Compound; System; Method; Remark; Result
aqueous [Au(C2H4NO2)2]⁺; "square planar, singlet, ligand bound by 2 amine N and 2 carboxyl O; ligand, in any protonation state: glycinate"; B3LYP-D4/C-PCM with 12 explicit outer waters; -; "mean bond length from Au to the ligand's carboxyl O 1.996 Å; mean bond length from Au to the ligand's amine N 2.050 Å; number of hydrogen bonds donated to the outer waters 4; number of hydrogen bonds accepted from the outer waters 3"
thermal ALD of Ir on Ir(111) using IrH(PF3)4 and N2O; doses: 10 Pa for 2 s then 100 Pa for 10 s, with 5 s purges; a mean-field microkinetic model on r²SCAN+rVV10//rev-vdW-DF2 (worse than guessing on published processes); "this model missed its lab check; self-limited growth"; "net Ir growth per cycle (100 °C) 2.6 atoms/nm²; net Ir growth per cycle (200 °C) 2.9 atoms/nm²"
α-cristobalite SiO2(101) with 4.9 F per nm²; ligand transfer F* + SnCl4 → Cl* + SnFCl3, which hands Cl to a top Si atom (originally bonded to 3 O and 1 F), 1.63 nm² cell; transition-state theory on rev-vdW-DF2//r²SCAN+rVV10; r2SCAN+rVV10 missed its lab check on barriers; "log10 of the rate of crossing the barrier in s⁻¹ (from the gas at 1 Torr, per free site, 150 °C) -15.1; log10 of the rate of crossing the barrier in s⁻¹ (from the gas at 1 Torr, per free site, 250 °C) -12.2; log10 of the rate of crossing the barrier in s⁻¹ (from the gas at 1 Torr, per free site, 350 °C) -10.2; log10 of the rate constant of crossing the barrier in s⁻¹ (from the adsorbed state, 150 °C) -6.7; log10 of the rate constant of crossing the barrier in s⁻¹ (from the adsorbed state, 250 °C) -3.3; log10 of the rate constant of crossing the barrier in s⁻¹ (from the adsorbed state, 350 °C) -0.9"
In-Ga-Zn oxide (amorphous, 5:1:6 metal atomic ratio); O atom (neighbours Zn at 1.94 Å (which has 4 O), Zn at 2.08 Å (5 O), In at 2.12 Å (6 O)), defect-free, quenched sample 7; DFT (r2SCAN); "not checked against measurements; a learned potential made the glass"; initial-state O 1s binding-energy shift (relative to its element's mean in the defect-free film) -0.41 eV